DFT results

Within r²SCAN, a pair of substitutional cobalt (replacing copper) and interstitial hydrogen atoms in cubic Cu (Fm-3m, no. 225) (108-site supercell, pair separation 3.15 Å, 3 common host neighbors, H coordinated by 6 Cu) is found to have a shortest H-Cu distance of 1.81 Å. The etch step (*O)SiF3 + HCl(g) + H2O(g) → *OH + H2O(g) + SiClF3(g) (HCl breaking the last Si-O back bond, with H2O as the proton's relay; once the site has reacted with 2 HF) on amorphous SiO2 surface with an OH density of 4.1 nm⁻² (1.45 nm² cell, Si site starting with 1.56, 1.57 and 1.57 Å bonds to F and one 1.60 Å bond to O) was studied in HSE06-D3(BJ)//r²SCAN+rVV10 (remark: not checked against measurements; one patch of a glass that a learned potential made; one site of one small amorphous model; the surface is metastable, as it has a lower form), where its reaction energy (from the separated reactants to the separated products) equals 0.33 eV, its reaction energy (from the separated reactants to the adsorbed products, before desorption) equals -0.37 eV and its desorption energy of both gaseous products equals 0.70 eV. Within PBEsol on HSE06 geometries, an Al-on-Hf substitution neighboring Cu at an interstitial site in monoclinic HfO2 (P2_1/c, no. 14) (charge +3, spin 1/2, about C1 symmetry, nucleus: Hf with 7 O at 2.02 to 2.21 Å, 2.18 Å from the atom with the most spin) is found to have a net spin on the atom (in its Voronoi cell) of -0.008 electrons. Within optB88-vdW//rev-vdW-DF2, SiH3 on Si-terminated tetragonal MoSi2(112) with 1.8 C6H6 nm⁻² preadsorbed (A = 1.65 nm²) (remark: the same calculation in rev-vdW-DF2 missed its lab check on clean surfaces; an adsorbed state may be short-lived; the clean surface's cell may differ in width) is found to have a change in adsorption energy from the clean surface (positive if weaker) of 0.16 eV. One impact of a neutral 25 eV Cl atom on Si(100)-(2×1) with F-saturated dimers (1 F on each dimer Si) (impinging along the normal, aimed 0.1 Å from the highest Si, with the line 0.59 Å from an F atom 1.5 Å over the top and 0.10 Å from an Si atom in the top level, surface at 0 K, at maximum projectile force) was studied in r²SCAN molecular dynamics (remark: one trajectory, not a mean), where its force on the projectile equals 24.9 eV/Å, its distance from the projectile to the nearest F atom equals 1.35 Å, its depth of the projectile (below the host's highest atom, negative above it) equals -2.44 Å and its kinetic energy of the projectile equals 13.40 eV. Within rev-vdW-DF2, the reaction HCOOH* → CHOH* + O* on Mo(321) precovered with 1.2 PhEt per nm² (1.67 nm² cell, PhEt: ethylbenzene) (remark: this method missed its lab check on clean surfaces' barriers; the clean surface's cell may differ in width) is found to have an energy of the transition state less that on the clean surface, both relative to the gas of -0.04 eV. Within r²SCAN+rVV10, the reaction Al-N + H2S → Al-SH + H-N of one molecule with one Al-N bond in amorphous phase of AlN (at one 1.81 Å bond picked for a low transition state and for a low product, with the attacked Al bonded to 4 N, and the leaving N to 4 Al at angles of 86°, 109° and 126° to the bond) (remark: not checked against measurements; a learned potential made the glass; other bonds change too; the search is unsure in glasses with a metal) is found to have an energy of the molecule beside the bond before it reacts (relative to the free gas and the empty glass) of 1.28 eV. the reaction NiCl2* + SiH3* → NiCl* + SiH3Cl* on Ni/Si-terminated NiSi(010) (axes b < a < c) was studied in harmonic transition-state theory on optB88-vdW//rev-vdW-DF2 (remark: the same calculation in rev-vdW-DF2 missed its lab check on barriers; a pose with a barely broken bond is lower), where its log10 of the forward rate constant in s⁻¹ (200 °C, per site at unit coverages) equals 7.7, its log10 of the forward rate constant in s⁻¹ (300 °C, per site at unit coverages) equals 8.4 and its log10 of the forward rate constant in s⁻¹ (400 °C, per site at unit coverages) equals 8.9. Within rev-vdW-DF2, the reaction IrO(MeCp)* → Ir(MeCp)* + O* on Ir(100) (remark: this method missed its lab check; an adsorbate's ring lies on the surface, and has nearly left its metal) is found to have an activation barrier from the adsorbed reactant of 0.62 eV. A Mg-on-Si substitution in 4H-SiC (4H polytype, charge -1, spin 1/2, on the quasi-cubic site of Si, about Cs symmetry, nucleus: C with 4 Si at 1.87 to 1.90 Å, 6.4 Å from the atom with the most spin, mean of 2 alike) was studied in DD-PBE0 on HSE06 geometries, where its isotropic ¹³C hyperfine coupling a equals 1.96 MHz, its axial ¹³C hyperfine coupling b (A∥ = a + 2b) equals 2.97 MHz and its net spin on the atom (in its Voronoi cell) equals 0.025 electrons. Within HSE06, an O vacancy near the interface of amorphous HfO2 on amorphous Al2O3 (0.1 Å into the amorphous Al2O3 from interface 1, at a site bonded to 1 Al + 2 Hf, Fermi level at the VBM of amorphous HfO2, against O2 molecules) (remark: one site in one model; the defect moves or rebonds away from this site; a lower structure may be missing; not checked against measurements) is found to have a formation energy (charge +2) of -3.10 eV. Within HSE06 on r²SCAN geometries, the metal atom (of those within 4 Å) whose 1s level changes most at an O vacancy (charge +2) in underdense amorphous InGaZnO4 of density 5.24 g/cm³ (remark: such values missed their lab check; a learned potential made the glass; some sites aren't minima in HSE06; most sites include a lasting rearrangement of the glass) is found to have a size of the quadrupole coupling C_Q of ⁶⁷Zn (mean over 21 sites where that is Zn) of 41.9 MHz, a size of the quadrupole coupling C_Q of ⁶⁷Zn (lowest of 21 sites where that is Zn) of 13.7 MHz, a size of the quadrupole coupling C_Q of ⁶⁷Zn (highest of 21 sites where that is Zn) of 58.3 MHz, a scatter (1σ) of the size of the quadrupole coupling C_Q of ⁶⁷Zn (over 21 sites where that is Zn) of 14.3 MHz and a size of the quadrupole coupling C_Q of ⁶⁷Zn (mean over the 12 sites where it's bonded to 3 O) of 52.2 MHz.